First-principles data

Compound & Space group & Case & Method & Remark & Result \\
\hline
pristine (0001) facet of Ti & - & ordered monolayer of the amine C6H7N (R-NH2 → RNH2*, R = phenyl), molecules packed at 3.37 per nm², 1 to a cell & rev-vdW-DF2 & not checked against measurements; r2SCAN+rVV10's magnetism here may be an artefact & work function of the bare surface 4.58 eV \\
m-hafnium oxide & - & Cu at an interstitial site neighboring substitutional Zr on the Hf site, most stable configuration of each charge state & r2SCAN meta-GGA & not checked against measurements & (+/-) level relative to the valence band maximum 3.92 eV; pressure coefficient of the (+1/-1) transition level relative to the valence band maximum 21 meV/GPa; d(E$_{C}$ − E$_{T}$)/dp, +1/-1 level -16 meV/GPa \\
Pt$_{2}$Al$_{3}$ & P$\bar{3}$m1 & freestanding 1.04 nm (0001) film, 10-atomic-layer slab, Al-terminated on both sides, unrelaxed spacing of 0.97 Å to the subsurface Pt layer & PBEsol on rescaled r²SCAN geometries & - & DOS at E$_{F}$ 0.221 states/(eV atom) \\
pristine copper (100) substrate & - & S atom (bonded to 2 H, and to Cu of the surface) of intact adsorbed H2S, coverage 0.99 × 10¹⁴ cm⁻² & PBEsol ΔSCF on r²SCAN+rVV10 geometries & not checked against measurements & E$_{B}$(S 2p3/2) + Φ(adsorbate-free surface) − E$_{B}$(S 2p3/2 of S bonded to 2 H in gas-phase H$_{2}$S) -1.49 eV \\
five-coordinate site of GaF$_{3}$(01$\bar{1}$2) & - & ligand transfer F* + Ga(CH3)3 → CH3* + GaF(CH3)2, which hands CH3 to a top Ga atom (originally bonded to 5 F), 2.01 nm² surface cell & r²SCAN+rVV10 & - & ZPE correction to the reaction energy (separated reactants → separated products) 0.01 eV \\
TS2 of aqueous Si-N scission by H$_{2}$F$_{3}$⁻ (silicon nitride modeled as the cluster Si(NHSiH$_{3}$)F$_{2}$-NHSiH$_{3}$) & - & 3 further explicit waters, etchant at 1 mol/L, associative path; at this point: 2 H transfers & ωB97M-V/SMD//B3LYP-D4 & - & Si–N(leaving group) Wiberg bond index 0.80; IAO charge on the central Si atom 1.92 e; net atomic charge of the leaving N from IAO population analysis -1.18 e \\
gas-phase ion-pair formation e⁻ + ZrCp(NH2)2 → ZrCp(NH2)⁺ + NH2⁻ + e⁻ & - & - & CCSD(T)//ωB97X-D3(BJ) & not checked against measurements & E$_{th}$ (thermochemical, 0 K) 9.47 eV \\
ScAl & Pm$\bar{3}$m & unsupported Ø 1 nm nanowire with [111] axial orientation, made, periodic Al$_{12}$Sc$_{12}$ cell of 24 atoms, current parallel to the wire, at 300 K & r2SCAN meta-GGA & not checked against measurements; partly reconstructed from the ideal cut; magnetic here, unlike the bulk, perhaps spuriously; gapped, so only thermal carriers conduct and the value is very unsure & conductance in the ballistic limit 0.356 G₀; Sharvin conductance per unit cross section G$_{Sh}$/A 0.0350 ×10¹⁵ S/m²; conductance per unit cross section relative to bulk in the ballistic limit 0.0919; ratio of electrical conductivity to that of the bulk for a common constant relaxation time 0.0184; percentage of ballistic conductance carried by majority-spin electrons 83 % \\
hydroxylated α-cristobalite SiO$_{2}$(101) (single silanols, 4.9 OH/nm²) & - & reaction O-Zr(NEtMe)3* + H → O-Zr(NEtMe)2(NMeCHMe)* + H2 (hydrogen abstraction by a radical; following O-H* + Zr(NEtMe)4 → O-Zr(NEtMe)3* + HNEtMe; the grafted Zr is bonded to one O and one OH of the surface), 1.63 nm² supercell & HSE06-D3(BJ)//r²SCAN+rVV10 & not checked against measurements; the saddle may be that of another motion & barrier height ΔE‡ referenced to the adsorbed reactant state -0.05 eV; transition state energy E$_{TS}$ referenced to the non-interacting reactants 0.00 eV; backward activation energy from the adsorbed product complex 0.68 eV; overall barrier E$_{b}$ (biggest climb from any state to a downstream state, up to and including desorption) 0.05 eV \\
GaSb & F-43m & under a constant hydrostatic pressure of 8 GPa, in tension along [111], other stresses relaxed, stress and strain counted from the hydrostatic state & r2SCAN meta-GGA & - & deformation enthalpy at 15% elongation 201.5 meV atom⁻¹; deformation enthalpy at 17.5% elongation 262.9 meV atom⁻¹; deformation enthalpy at 20% elongation 326.3 meV atom⁻¹; deformation enthalpy at 22.5% elongation 389.7 meV atom⁻¹; deformation enthalpy at 25% elongation 450.3 meV atom⁻¹ \\
niobium disilicide (NbSi$_{2}$) & P6$_{2}$22 & Au in solid solution, rich limits from the elemental reference phases or the onset of spontaneous vacancy formation, neglecting secondary compound phases & RPBE on r²SCAN geometries & not checked against measurements & Q$_{int}$ (equilibrium, Nb-rich, from the most stable site) 4.16 eV; Q$_{int}$ (equilibrium, Si-rich, from the most stable site) 3.37 eV \\
a-GaZnO (Ga:Zn = 2:1) & - & O atom (bonded to 3 Ga; 2.76 Å from the defect) at an O vacancy (charge +2; the missing O was bonded to 3 Ga and 1 Zn; nearest metals Ga at 2.4 Å, Ga at 2.4 Å, Ga at 2.5 Å, Zn at 2.7 Å and Zn at 3.0 Å) & HSE06 on r²SCAN geometries & such values missed their lab check; a learned potential made the glass; includes a lasting rearrangement of the glass & ¹⁷O quadrupolar coupling constant C_Q 5.23 MHz \\